Computed values

[vdW-DF2] SF6 adsorption complex on fully NH-terminated TiN(111), the NH sitting in the following N layer positions, coverage 1.08 per nm², reacted: split into SF4 (unbound) and 2 × F (on Ti), 2 S-F bonds opened (remark: not checked against measurements; an idealized termination; other products may be lower): reactive adsorption energy from the gas (negative if exothermic) = -5.01 eV
[r2SCAN+rVV10] B2H6 on Mo(110) precovered with 0.5 ML O in threefold hollow sites, (2×1) cell, coverage 0.89 per nm², reacted: split into B2H5 (on Mo and O) and H (on Mo), 2 B-H bonds opened (remark: not checked against measurements; other products may be lower): reactive adsorption energy from the gas (negative if exothermic) = -1.30 eV
[ωB97M-V//r2SCAN+rVV10] Hf(NMe2)4 adsorbed on Si0.5Ge0.5(100)-(2×1), with one Cl on each dimer atom, coverage 0.82 per nm², reacted: HfC8H24N4Cl (with Cl from the surface, on Si) (remark: not checked against measurements; one random arrangement of the alloy; other products may be lower): reactive adsorption energy from the gas (negative if exothermic) = -1.44 eV
[ωB97M-V//r2SCAN+rVV10] adsorbed HI on hydroxylated anatase-TiO2(001), 4.7 terminal OH/nm², coverage 0.78 per nm², reacted: split into I (on Ti) and H (on O), 1 I-H bond opened (remark: not checked against measurements; the real surface's reconstruction is left out; other products may be lower): reactive adsorption energy from the gas (negative if exothermic) = -0.86 eV
[ωB97M-V//r2SCAN+rVV10] trimethyl(pyrrolidino)silane adsorbed on amorphous SiO2 with 4.1 OH per nm², coverage 0.69 per nm², reacted: SiC7H18N (with H from the surface, unbound) (remark: the same calculation in r2SCAN+rVV10 missed its lab check; one small patch, and a learned potential made the glass; the surface is metastable, as it has a lower form; other products may be lower): reactive adsorption energy from the gas (negative if exothermic) = -1.16 eV
[HSE06-D3//r2SCAN+rVV10] acetylacetone (enol) adsorbed on bare Si(100), with buckled dimers (p(2×2)), coverage 0.85 per nm², reacted: split into C5H7O (on Si) and OH (on Si), 1 C-O bond opened (remark: the same calculation in r2SCAN+rVV10 missed its lab check; other products may be lower): reactive adsorption energy from the gas (negative if exothermic) = -3.46 eV
[rev-vdW-DF2] MoO2Cl2 on W(110) precovered with 0.5 ML O in threefold hollow sites, (2×1) cell, coverage 0.88 per nm², reacted: split into MoO2Cl (on W) and Cl (on W), 1 Mo-Cl bond opened (remark: not checked against measurements; other products may be lower): reactive adsorption energy from the gas (negative if exothermic) = -2.33 eV
[r2SCAN+rVV10] ClF3 adsorbed on Cl-terminated Ge(100)-(2×1) with one Cl per dimer atom, coverage 0.78 per nm², reacted: split into Cl (on Ge) and 3 × F (on Ge), 3 Cl-F bonds opened (remark: not checked against measurements; other products may be lower): reactive adsorption energy from the gas (negative if exothermic) = -7.73 eV
[HSE06-D3//r2SCAN+rVV10] HCl* on bixbyite Y2O3(111) fluorinated to 9.3 F per nm², coverage 0.52 per nm², reacted: split into Cl (on Y) and H (on O), 1 Cl-H bond opened (remark: not checked against measurements; one of several forms of this termination; other products may be lower): reactive adsorption energy from the gas (negative if exothermic) = -1.73 eV
[RPBE-D3//r2SCAN+rVV10] HF-adsorbed hydroxylated m-HfO2 (-111) surface, 2.3 bridging and 2.3 terminal OH groups/nm², coverage 0.76 per nm², reacted: split into F (on Hf) and H (on O), 1 F-H bond opened (remark: not checked against measurements; other products may be lower): reactive adsorption energy from the gas (negative if exothermic) = -1.51 eV
[r2SCAN+rVV10] W(CO)6 adsorption complex on clean Rh(111), coverage 1.01 per nm², reacted: split into WC4O4 (on Rh) and 2 × CO (on Rh), 2 W-C bonds opened (remark: this method missed its lab check; other products may be lower): reactive adsorption energy from the gas (negative if exothermic) = -4.57 eV
[r2SCAN+rVV10] NF3 adsorption complex on clean Ru(0001), coverage 0.99 per nm², reacted: split into N (on Ru) and 3 × F (on Ru), 3 F-N bonds opened (remark: this method missed its lab check; other products may be lower): reactive adsorption energy from the gas (negative if exothermic) = -7.22 eV
[vdW-DF2] CF3 adsorbate on a clean NiAl(110) substrate, coverage 1.08 per nm², reacted: split into CF2 (on Ni) and F (on Al), 1 C-F bond opened (remark: the same calculation in r2SCAN+rVV10 missed its lab check; other products may be lower): reactive adsorption energy from the gas (negative if exothermic) = -2.59 eV
[RPBE-D3//r2SCAN+rVV10] Si2Cl6 adsorbate on a bare m-ZrO2(-111) slab, coverage 0.75 per nm², reacted: split into Si2Cl4 (on O and Zr) and 2 × Cl (on Zr), 2 Si-Cl bonds opened (remark: not checked against measurements; other products may be lower): reactive adsorption energy from the gas (negative if exothermic) = -3.22 eV
[r2SCAN+rVV10] SiMe2(NMe2)2 adsorbed on bare θ-TaN(0001), ending in Ta, coverage 1.12 per nm², reacted: split into SiC4H12N (on Ta) and C2H6N (on Ta), 1 Si-N bond opened (remark: this method missed its lab check; the surface is metastable, as it has a lower form; other products may be lower): reactive adsorption energy from the gas (negative if exothermic) = -3.48 eV
[RPBE-D3//r2SCAN+rVV10] SiH4 on clean α-Al2O3(0001), coverage 0.73 per nm², reacted: split into SiH3 (on Al and O) and H (on Al), 1 Si-H bond opened (remark: not checked against measurements; other products may be lower): reactive adsorption energy from the gas (negative if exothermic) = -0.95 eV